HISS run on pristine Al-O bond near the interface of amorphous Al2O3 on one-layer WSe2, 1.8 Å into the amorphous Al2O3 from interface 1, total charge 0, reaction: among the atoms of Al-O + H2, a step that breaks Al-O and H-H and forms Al-H, Al-O and O-H (remark: one path at one site in one model; an end point may not be fully relaxed; not checked against measurements) finished: initial-state energy relative to the isolated neutral site and gas-phase H2 = 0.67 eV
HSE06 on r2SCAN geometries run on InGaZnO4 in the amorphous state, Zn atom (neighbours O at 1.92, 1.98 and 2.14 Å; H at 1.64 Å; nearest metal Zn at 2.72 Å; 1.64 Å from the defect) at an O vacancy with one H 4.2 Å away (charge -1; as H on metal; the missing O was bonded to 2 In, 1 Ga and 1 Zn; the metals nearest to the vacant site are In at 1.6 Å, In at 2.0 Å, Zn at 2.2 Å, Ga at 3.3 Å and Ga at 3.4 Å) (remark: such values missed their lab check; a learned potential made the glass; metals trap two of the electrons, and in HSE06 such forms are almost never as stable as charge +1; the sign means little, as η is near 1) finished: ⁶⁷Zn quadrupole coupling constant (C_Q) = 23.4 MHz, EFG asymmetry parameter η = 0.95
r2SCAN+rVV10 run on RuO4 adsorbed on bare Ti(0001), coverage 0.84 per nm², intact (remark: partly dissociated, with a bond stretched by over 18%; the slab's magnetism is unchecked; the slab's magnetism is probably much exaggerated; at best metastable, as a reacted form is lower in r2SCAN+rVV10; some Bader basins are ill defined) finished: net charge of the adsorbed species by Bader partitioning = -3.23 e
r²SCAN run on diamond cubic Si (Fd-3m), Pt on Si's site next to Se on Si's site, in its lowest form at each charge finished: relaxation volume (charge state +2, electron reservoir at the VBM) = 3.2 Å³, V_rel (q = +2, E_F = CBM) = -2.5 Å³, rate of change of the formation energy with equibiaxial tensile strain in (001), charge +2, Fermi level at the top of the valence band = -25 meV/%, strain derivative of the defect formation energy for uniaxial stress along [110] (tensile strain positive), charge state +2, E_F at the VBM, minimum over defect orientations = -73 meV/%, formation energy change per unit tensile strain under [110] uniaxial stress, highest value over orientations, q = +2, E_F at the valence band maximum = 50 meV/%
rev-vdW-DF2 run on Co(tmeda)Cl2 adsorbed on Si-terminated CoSi2(111) precovered with 5.4 CH3 per nm², 1.49 nm² cell, tmeda: tetramethylethylenediamine (remark: the surface itself rearranges) finished: minimum adsorbate–surface Co–Si distance = 2.26 Å, shortest adsorbate-surface Co-Co bond length = 2.55 Å, minimum adsorbate–surface Cl–Si distance = 2.20 Å, d_max(C-N) within the adsorbate = 1.50 Å, C–C bond length in the adsorbate = 1.53 Å, Co–N bond distance in the adsorbate = 2.11 Å
r2SCAN with HSE06 band edges run on zinc-blende ZnS (F-43m, No. 216), carbon in an interstitial position (remark: a lower state may be missing; the host's gap may be too narrow) finished: transition level ε(+1/0) measured from the VBM = 1.38 eV, transition level ε(+1/0) measured down from the CBM = 1.99 eV, transition level ε(0/−1) measured from the VBM = 2.62 eV, transition level ε(0/−1) measured down from the CBM = 0.76 eV, transition level ε(−1/−2) measured from the VBM = 3.06 eV, transition level ε(−1/−2) measured down from the CBM = 0.32 eV
rev-vdW-DF2 run on the reaction SiH3CH3* → CH3* + SiH3* on Si-terminated C54-TiSi2(111) precovered with 4.4 CH3CH(CH3)O per nm², 1.36 nm² cell (remark: not checked against measurements; the surface itself rearranges; the layer rearranges into a lower form than its reference; an adsorbed state may be short-lived; the layer rearranges into a higher form than its reference, and a lower one may exist; the layer has a lower arrangement that the search missed; the search may have missed a lower arrangement of the layer) finished: reaction energy E_rxn, non-interacting separate adsorbates = 0.87 eV
r²SCAN run on amorphous In-Zn mixed oxide with a molar In-to-Zn ratio of 5:1, O atom (bonded to 4 In; 3.54 Å from the defect) at an O vacancy with one H 3.4 Å away (charge -1; as H on metal; the missing O was bonded to 3 In and 1 Zn; the metals nearest to the vacant site are In at 1.7 Å, In at 2.0 Å, In at 2.4 Å, In at 2.5 Å and Zn at 3.7 Å) (remark: such values missed their lab check; a learned potential made the glass; the structure isn't a minimum in HSE06; it may ionize in a larger cell; metals trap two of the electrons, and in HSE06 such forms are almost never as stable as charge +1) finished: ¹⁷O NMR quadrupolar coupling parameter C_Q = 3.18 MHz, EFG asymmetry parameter η = 0.27
r2SCAN on HSE06 geometries run on monoclinic gallium sesquioxide, calcium–vacancy complex (Ca(Ga)–V(O)), charge +2, spin 1/2, on the Ga site with 4 O at a mean 1.84 Å and the O site with 3 Ga at a mean 1.91 Å, about C1 symmetry, nucleus: Ga with 6 O at 1.92 to 2.08 Å, 2.06 Å from the atom with the most spin (remark: the sign means little, as η is near 1) finished: ⁶⁹Ga quadrupole coupling constant = -11.6 MHz
r2SCAN+rVV10 run on SiO2(101) (α-cristobalite, 4.9 single silanols/nm²), band of the O-H stretch of weakly hydrogen-bonded OH bonded to Si (the higher in wavenumber of 2 such; 2 modes per cell) at the reacting site before the step O-H* + Ir(EtCp)(cod) → O-Ir(cod)* + EtCpH (cod = 1,5-cyclooctadiene), cell covering 1.6 square nanometres (remark: such values missed their lab check in r2SCAN+rVV10; rough for a hydrogen-bonded group) finished: anharmonic vibrational frequency in the Morse approximation = 3582 cm⁻¹
r²SCAN run on interstitial H in amorphous In-W oxide (In:W = 14:1) (remark: a learned potential made the glass; not checked against measurements; some of its traps are shallow in r2SCAN, and may ionise in a larger cell) finished: s.d. over sites of ΔE(hydride → OH next to two trapped electrons) for q = -1 = 0.31 eV
HSE run on adjacent Co_Mo–O_S complex in free-standing monolayer 2H-MoS2 (remark: such sites, shapes and spins missed their lab check) finished: Bader charge of O for the defect in charge state -2 = -1.09 e
HSE06 ΔSCF on r2SCAN+rVV10 geometries run on bare monoclinic HfO2(-111), N atom (bonded to 3 C, and to Hf of the surface) of intact adsorbed NMe3, coverage 0.76 per nm² (remark: its lab check passed, but had no case like this) finished: N 1s binding energy (referenced to the vacuum level of the adsorbate-free surface, calibrated to one measured line) = 405.59 eV
PBEsol ΔSCF on r2SCAN+rVV10 geometries run on bare 4H-SiC(11-20), surface C atom (bonded to H and 3 Si; level with the adsorbate-free surface's top heavy atom) beside reacted EtSH (split into C2H5S (on Si) and H (on C)), coverage 0.93 per nm² (remark: its lab check passed, but had no case like this; other products may be lower) finished: C 1s binding energy (referenced to the vacuum level of the adsorbate-free surface, calibrated to one measured line) = 288.70 eV, C 1s binding energy shift relative to the substrate peak = 0.60 eV
r2SCAN on r2SCAN+rVV10 geometries run on a-Al2O3 functionalized with OH at 7.2 groups/nm², C atom (in C16H41HfN4; bonded to 3 H and C; one of 8 alike) of reacted Hf(NEt2)4 (turned into C16H41HfN4 (with H from the slab, on O)), areal coverage of 0.45 per square nanometer (remark: one small patch, and a learned potential made the glass; the surface is metastable, as it has a lower form; other products may be lower) finished: Q_Bader of C (ground state) = -0.02 e, QTAIM charge of C in the presence of the core hole, including the hole's charge = -1.09 e, Bader electrons gained by the adsorbate upon core-hole creation (overestimates the charge transfer) = 0.08, spread of the C 1s initial-state shifts across like atoms (highest minus lowest) = 0.48 eV
r2SCAN+rVV10 run on Br/Ru(10-10) with 6.5 Br atoms nm⁻² adsorbed on the originally clean surface, simulation cell with a 0.92 nm² cross-section parallel to the surface (remark: r2SCAN+rVV10's magnetism here may be an artefact) finished: broken back-bond count per simulation cell = 0